Calculated properties

- amorphous InGaZnO$_4$ generated with a cooling rate of 270 K/ps, O atom (bonded to 2 In and 2 Zn at 1.93 to 2.22 Å), defect-free, quenched sample 4: DFT-r2SCAN (remark: such values missed their lab check; a learned potential made the glass) ¹⁷O QCC (C_Q) 2.00 MHz, η$_Q$ 0.36